First-principles data

We ran DFT-r2SCAN on AuGa3O6 in No. 26 and found that its net spin moment is 0.00 μB/atom.
When Au4MoTe4 in P21 is calculated with r2SCAN+rVV10, the net spin moment is 0.00 μB/atom.
We ran r2SCAN+U+rVV10 on NiCr2ZrO6 in No. 13 and found that its net spin moment is 0.00 μB/atom.
When As2Se3 in Pnma is calculated with r2SCAN+D4, the net spin moment is 0.00 μB/atom.
When ZnSnSiO5 in No. 52 is calculated with r2SCAN+rVV10, the net spin moment is 0.00 μB/atom.
When SrI2 in Pnnm is calculated with DFT-r2SCAN, the net spin moment is 0.00 μB/atom.
When TiTaBi2 in No. 2 is calculated with r2SCAN+rVV10, the net spin moment is 0.00 μB/atom.
We ran DFT-r2SCAN on Sr12Ni4O19 in No. 47 and found that its net spin moment is 0.00 μB/atom.
We ran r2SCAN+rVV10 on HfRu2Te6 in No. 14 and found that its net spin moment is 0.00 μB/atom.
We ran r2SCAN+rVV10 on YAu3S3 in P2/c and found that its net spin moment is 0.00 μB/atom.
We ran DFT-r2SCAN on Cs2Mn3S4 in No. 72 and found that its net spin moment is 0.00 μB/atom.
When Cr6Ga2GeCN2 in No. 63 is calculated with DFT-r2SCAN, the net spin moment is 0.00 μB/atom.
When MgGe2Se5 in No. 17 is calculated with r2SCAN+rVV10, the net spin moment is 0.00 μB/atom.
When ZrNbAl in Amm2 is calculated with DFT-r2SCAN, the net spin moment is 0.00 μB/atom.
When CaCdSe2 in No. 62 is calculated with DFT-r2SCAN, the net spin moment is 0.00 μB/atom.
We ran DFT-r2SCAN on NaSmUO5 in No. 2 (remark: 4f moments left out) and found that its net spin moment is 0.00 μB/atom.
When Ba2BiCoO5 in No. 1 is calculated with r2SCAN+U, the net spin moment is 0.00 μB/atom.
When LiBe4H5(BH4)4 in P-4 is calculated with DFT-HSE06, the net spin moment is 0.00 μB/atom.
We ran r2SCAN+U on Co2VO5 in No. 12 and found that its net spin moment is 0.88 μB/atom.
When BaYNiO4 in P212121 is calculated with r2SCAN+U, the net spin moment is 0.00 μB/atom.
When SrCrTiO6 in No. 139 is calculated with DFT-r2SCAN (remark: the magnetic order is undecided), the net spin moment is 0.00 μB/atom.
We ran r2SCAN+U on Na5Co4O9 in No. 12 (remark: the magnetic order is undecided) and found that its net spin moment is 0.06 μB/atom.
When tungsten pentoxide in No. 51 is calculated with r2SCAN+U (remark: the magnetic order is undecided), the net spin moment is 0.28 μB/atom.
We ran r2SCAN+U on trititanium pentoxide in No. 14 and found that its net spin moment is 0.12 μB/atom.